r²SCAN+rVV10 predicts that the (1 0 2) surface of Pb2CuO4H4Cl2 (space group P4mm) (top layer 2 H, then Cl, from the bulk band edges) has an electron affinity χ of 4.1 eV. r²SCAN with HSE06 band edges gives Vac_{Ag} in Ag2GeO3 (silver metagermanate) (space group P2_12_12_1) (4a site at x = 0.02, y = 0.1, z = 0.27, in equilibrium with the competing phases the host would decompose into) a defect formation energy at the valence band maximum (q = 0) of 1.58 eV and a defect formation energy at the valence band maximum (q = -1) of 1.73 eV. r²SCAN with HSE06 band edges predicts that Pm on In's site in ScInS2 (space group R-3m) (remark: further charges may be stable; 4f levels left out) has a charge-state transition level (2+/+) referenced to the VBM of 0.82 eV, a charge-state transition level (2+/+) under the CBM of 0.01 eV, a charge-state transition level (+/0) referenced to the VBM of 0.83 eV and a donor ionization energy (+/0) of 0.00 eV. r²SCAN+rVV10 gives a neutral O vacancy in alpha-MoO3 (space group Pnma) (site 4c at 0.09 0.25 0.52, O-rich) a Δμ_tot of 0.0 Bohr magnetons. r2SCAN meta-GGA gives the (0 0 1) surface of euclase (BeAlSiO5H) (top layer H, then half a layer of O, BeO (out of BeSiO2), half a layer of Al, SiO (out of BeSiO2), half a layer of O, O and H) a filled surface-state position with respect to the VB maximum of 0.75 eV, an onset of empty surface states below the bulk CB edge of 1.84 eV and a direction-averaged surface stress (tensile positive) of -0.3 N/m. r2SCAN meta-GGA predicts that the (11-21) surface of SnPtEr (space group P-62m) (top layer 2 Pt, then 2 Er) has a WF of 3.7 eV. r2SCAN meta-GGA predicts that the (101) surface of BaRh2GaGe (space group I4mm) (ending in Ga over Rh) has a WF of 4.1 eV. r²SCAN+rVV10 gives the (10-11) surface of In2Bi2Te5 (space group P-3m1) (top layer half a layer of Te, then Te and Te) an out-of-plane displacement of outer tellurium atoms (positive away from the slab centre) of 0.13 Å. HSE06 hybrid DFT gives the (0 0 1) surface of melilite-type dibarium magnesium disilicate (top layer 2 Ba, then 2 O, from the bulk band edges) an electron affinity χ of -2.2 eV. r²SCAN+rVV10 with HSE06 band edges gives N on S's site in Cu2Ga2Te3S (space group C2) an acceptor ionization energy (0/-) of 0.04 eV and a charge-state transition level (0/-) under the CBM of 1.44 eV. r²SCAN+U gives the (0001) surface of CoBiSeO6 (space group P-31c) (top layer half a layer of Bi, then 3 O, from the bulk band edges) an electron affinity χ of 3.0 eV. r2SCAN meta-GGA gives the (0 0 1) surface of anti-ThCr2Si2-type BiGd2O2 (top layer half a layer of Bi, then Gd) a γ_surf of 1.0 J m⁻². r2SCAN meta-GGA gives silicon interstitial migration in bulk 2H-moly disulfide (q=0) (remark: this method missed its lab check) a barrier height for (0 0 1) in-plane migration of 0.81 eV. r²SCAN+rVV10 predicts that Co3Sr2 (space group P-3m1) has an energy cost of exfoliation per unit area (ΔE_exf) of 54.8 meV Å⁻², an energy of exfoliation of 156 meV atom⁻¹, a monolayer density of states at the Fermi level of 0.63 per eV per atom, a single-layer work function Φ of 2.95 eV and a net magnetic moment of the monolayer of 5.02 μB per formula unit. r2SCAN meta-GGA gives the (0 1 0) surface of 2-manganese tetraphosphide (top layer P, then P and Mn, from the bulk band edges) a VBM depth below vacuum of 5.3 eV. r2SCAN meta-GGA gives the (1 1 1) surface of NbCuF6 (space group Fm-3m) (top layer half a layer of Cu, then 3 F) an onset of empty surface states below the bulk CB edge of 0.16 eV and a direction-averaged surface stress (tensile positive) of 0.1 N/m. r²SCAN+rVV10 gives CuPdBa4 (space group P2/m) an energy cost of exfoliation per unit area (ΔE_exf) of 31.8 meV Å⁻², an energy of exfoliation of 196 meV atom⁻¹, a monolayer density of states at the Fermi level of 0.89 per eV per atom, a single-layer work function Φ of 2.47 eV and a geometric thickness of one layer (without vdW radii) of 3.33 Å. HSE06 hybrid DFT predicts that Si on Zr's site next to Y on Zr's site in monoclinic ZrO2 (space group P21/c) (remark: the host may rearrange around Si_Zr–Y_Zr(+1); shallow levels aren't counted) has a most positive stable charge state of 1 e. RPA+ on r²SCAN's orbitals gives ruthenium interstitial migration in zincblende zinc monosulfide (q=0, unpaired electrons: 2) (remark: this method missed its lab check) a three-dimensional diffusion barrier of 0.71 eV. r2SCAN meta-GGA gives the (0 1 1) surface of ordered Ta0.2Nb0.8C (space group Immm) (top layer Nb, then C, Nb, C, Nb, C and Nb and, on the other side, top layer C, then Ta) a surface energy averaged over both terminations of 2.40 J m⁻² and a mean surface stress (f_xx + f_yy)/2 (tension positive) of 1.2 N/m. r2SCAN meta-GGA predicts that the (1 0 0) surface of Zn2PtBa2 (space group C2/m) (top layer Ba, then Zn, Pt and Zn) has a direction-averaged surface stress (tensile positive) of 0.1 N/m. PBE0 predicts that the Sr_{Hf}-Sc_{Hf} complex in ordered Hf0.5Zr0.5O2 (space group Pc) (alloy with ordered site occupancy) (remark: the host may rearrange around Sc_Hf–Sr_Hf(+2); the host may rearrange around Sr_Hf(+2)) has a binding energy of the complex (Sc_{Hf}⁰ + Sr_{Hf}²⁺ -> (Sc_{Hf}-Sr_{Hf})²⁺, positive = bound) of 0.49 eV. r2SCAN meta-GGA predicts that the (2 0 -1) surface of β-AlGaO3 (top layer Ga, then O, from the bulk band edges) has an electron affinity χ of 4.2 eV. r2SCAN meta-GGA gives the (10-11) surface of Zr6ON (space group R-3) (top layer half a layer of O, then Zr) a γ_surf of 1.9 J m⁻². r²SCAN+rVV10 with HSE06 band edges predicts that Y_{Sr} in SrSeO3 (strontium selenite) (space group P2_1/c) has a charge-state transition level (+/-) referenced to the VBM of 3.57 eV and a charge-state transition level (+/-) under the CBM of 2.32 eV. r2SCAN meta-GGA predicts that the (1 0 0) surface of Al8Cu4Nd (space group I4/mmm) (top layer half a layer of Al, then NdAl4) has a WF of 4.0 eV. r2SCAN meta-GGA predicts that the (1 1 -1) surface of Au3LaGe (space group Cm) (top layer half a layer of Au, then La) has a WF of 3.6 eV. HSE06 hybrid DFT gives the (0001) surface of Ba3NiTa2O9 (barium nickel tantalate) (space group P-3m1) (top layer half a layer of Ni, then Ba, from the bulk band edges) a VBM depth below vacuum of 5.3 eV. r2SCAN meta-GGA gives the (010) surface of BaMg2Ti2O7 (space group Imm2) (ending in TiO2 over O, from the bulk band edges) an electron affinity χ of 3.2 eV. r²SCAN with HSE06 band edges predicts that La_{Ba} in Sn2BaO3 (space group C2/c) (remark: further charges may be stable) has a number of unpaired electrons (q = +1) of 0.00 and a number of unpaired electrons (q = 0) of 1. HSE06 hybrid DFT predicts that the (0001) surface of IrF3 (iridium(III) fluoride) (space group R-3c) (top layer half a layer of Ir, then 3 F, from the bulk band edges) has a VBM depth below vacuum of 8.0 eV. r²SCAN+rVV10 with HSE06 band edges gives P_{S} in InGeS3 (space group P-31m) (in the growth limit that most favours this defect) a formation energy with the Fermi level at midgap of 1.49 eV.